Computed values

formula & symmetry & case & functional & remark & result \\
\hline
Ru & P6$_{3}$/mmc & Cu-S complex formed by replacing two Ru atoms with one Cu and one S, 96-site supercell, 2.86 Å apart, on lattice sites 2.71 Å apart, sharing 3 host neighbours & RPBE on rescaled r²SCAN geometries & the same calculation in r2SCAN missed its lab check on indium's pairs in Cu and Ag & binding energy (positive for attraction) 0.299 eV \\
one O atom on free-standing graphene with a four-atom hole (one C and its three neighbours) & - & - & r²SCAN+rVV10 & barely checked against measurements; a lower site may be missing & binding energy E$_{b}$ at the lowest-energy site (with respect to the isolated atom, positive for binding) 7.40 eV; deepest-site energy with respect to half an O$_{2}$ molecule -4.60 eV; lowest-energy-site energy relative to adsorption on the pristine layer -5.61 eV \\
one Cs atom on free-standing monolayer 1T-ZrS2 with two S vacancies, one in each face and as close as they can be & - & - & r²SCAN+rVV10 & this method missed its lab check; the empty opening is metastable & E$_{b}$ at the lowest-energy site, relative to the free atom (positive = bound) 2.84 eV; transition-state energy for penetration relative to the free atom 0.02 eV; E$_{f}$ at the lowest-energy site (μ_Cs = bulk Cs) -2.07 eV; energy relative to bulk Cs at the transition state for passing through 0.80 eV; energy change from an adatom on the pristine sheet to the most stable site 0.37 eV; energy at the top of the pass-through path measured from the adatom state on the pristine monolayer 3.23 eV \\
one C atom on free-standing monolayer h-BN with a six-atom hole (one ring) & - & - & HSE06-D3(BJ) on r²SCAN+rVV10 geometries & barely checked against measurements & binding energy E$_{b}$ at the lowest-energy site (with respect to the isolated atom, positive for binding) 6.32 eV; lowest-energy-site energy relative to adsorption on the pristine layer -5.32 eV \\